{"compound": "m-ZrO₂", "system": "gallium atom occupying a zirconium lattice site adjacent to a titanium atom occupying a zirconium lattice site, charge 0, spin 1/2, about C1 symmetry, nucleus: O with 1 Ti at 2.08 Å and 3 Zr at 2.19 to 2.38 Å, 2.47 Å from the atom with the most spin", "method": "r2SCAN on HSE06 geometries", "remark": "a lower, rearranged state exists; the sign means little, as η is near 1", "¹⁷O quadrupole coupling constant [MHz]": -1.81}
{"compound": "monoclinic HfO₂", "system": "osmium atom occupying a hafnium lattice site, charge +3, spin 1/2, about C1 symmetry, nucleus: O with 1 Os at 1.94 Å and 3 Hf at 2.27 to 2.43 Å, 1.94 Å from the atom with the most spin", "method": "r2SCAN on HSE06 geometries", "¹⁷O quadrupole coupling constant [MHz]": -6.33, "site spin magnetisation (Voronoi-cell integration) [electrons]": 0.083}